Calculated properties

hexagonal boron nitride, defect pair of C incorporated on the B sublattice and Si incorporated on the B sublattice (CB–SiB), at the measured lattice, charge +1, spin 1/2, about C1 symmetry, nucleus: B with 3 N at 1.41 to 1.51 Å, 2.62 Å from the atom with the most spin; HSE; nuclear quadrupole coupling constant of ¹¹B 3.52 MHz; ηQ 0.37; spin density integrated over the atom's Voronoi cell 0.004 electrons; atomic p spin population ρp (PAW sphere) 0.001 electrons